{"compound": "RuCaO₄", "space_group": "I4₁/amd", "system": "Os substituting for Ru, 1-in-8 replacement", "method": "SOGGA", "remark": "doubtful: it includes the strain energy of another functional's geometry", "substitution energy [eV]": 0.20}
{"compound": "Co₉WNbTa", "space_group": "C2", "system": "Ti substituting for Nb, 1-in-4 replacement", "method": "r²SCAN", "substitution energy [eV]": -0.58}
{"compound": "Cr₅TlSe₈", "space_group": "P1̄", "system": "vanadium substituting for Cr (site 1 of 3), 1-in-10 replacement", "method": "MACE-MPA-0 (machine-learned potential)", "substitution energy [eV]": -0.39}
{"compound": "c-zirconium(IV) nitride", "space_group": "I4̄3d", "system": "Br substituting for N, 1-in-16 replacement", "method": "PET-MAD-S 1.6 (machine-learned potential)", "substitution energy [eV]": 4.35}
{"compound": "Al₃Pd₄Ti", "space_group": "R3̄m", "system": "Ge substituting for Al (site 1 of 2), 1-in-12 replacement", "method": "r²SCAN", "substitution energy [eV]": 1.68}
{"compound": "γ-yttrium disilicate", "space_group": "P2₁/c", "system": "Ge substituting for Si, 1-in-8 replacement", "method": "PBEsol", "substitution energy [eV]": 3.64}
{"compound": "Ga₄Cu₃Sr₂Ge", "space_group": "P4̄m2", "system": "In substituting for Ge, 1-in-4 replacement", "method": "HSE06", "substitution energy [eV]": 0.03}
{"compound": "Pd₃B", "space_group": "Pnma", "system": "Pt substituting for Pd (13-fold site), 1-in-24 replacement", "method": "PBEsol", "substitution energy [eV]": 0.01}
{"compound": "Cu₄Zr₃Ge₂", "space_group": "P31m", "system": "Pt substituting for Cu (9-fold site), 1-in-12 replacement", "method": "MS-PBEl", "substitution energy [eV]": -1.19}
{"compound": "LuRb₃F₆", "space_group": "C2/m", "system": "O substituting for F (3-fold site), 1-in-18 replacement", "method": "PBEsol", "substitution energy [eV]": 4.22}
{"compound": "CuKCs₄O₂Se", "space_group": "P4/mmm", "system": "I substituting for Se, 1-in-4 replacement", "method": "mBEEF", "remark": "doubtful: it includes the strain energy of another functional's geometry", "substitution energy [eV]": 0.49}
{"compound": "HfCu₂Se₃", "space_group": "P1̄", "system": "P substituting for Se (next to 3 Cu and 3 Hf), 1-in-12 replacement", "method": "PET-OMat-S (machine-learned potential)", "substitution energy [eV]": 0.68}
{"compound": "Ga₂Sc₂La", "space_group": "I4/mmm", "system": "Ta substituting for Sc, 1-in-10 replacement", "method": "r²SCAN+SOC", "remark": "doubtful: it includes the strain energy of another functional's geometry", "substitution energy [eV]": 1.23}
{"compound": "Al₄Sc₅La", "space_group": "P4/mmm", "system": "Ba substituting for La, 1-in-4 replacement", "method": "PET-OMat-S (machine-learned potential)", "substitution energy [eV]": 1.04}
{"compound": "Heusler AlAu₂Sc", "system": "Pb substituting for Al, 1-in-8 replacement", "method": "mBEEF", "remark": "doubtful: it includes the strain energy of another functional's geometry", "substitution energy [eV]": 1.20}
{"compound": "SnCuScS₃", "space_group": "P2₁/m", "system": "Cd substituting for Cu, 1-in-6 replacement", "method": "MACE-MPA-0 (machine-learned potential)", "substitution energy [eV]": 0.54}